At the ωB97X-D3(BJ) level, the formation of Nb((CH$_{3}$)$_{3}$CNH)(N(CH$_{3}$)$_{2}$)3(OH) from Nb((CH$_{3}$)$_{3}$CN)(N(CH$_{3}$)$_{2}$)3 and H$_{2}$O in the gas phase shows a Hirshfeld stockholder charge of the first reactant's niobium atom of 0.78 e, a bond distance d(H–O) (reactant 2, reacting bond) of 0.96 Å and a H–O Mayer bond order in the second reactant (reacting bond) of 1.00.
According to ωB97X-D3(BJ), the gas-phase addition Nb((CH3)3CN)(N(CH3)2)3 + HCl → Nb((CH3)3CNH)(N(CH3)2)3Cl has a Hirshfeld stockholder charge of the first reactant's niobium atom of 0.78 e, a bond distance d(H–Cl) (reactant 2, reacting bond) of 1.28 Å and a H–Cl Mayer bond order in the second reactant (reacting bond) of 0.99.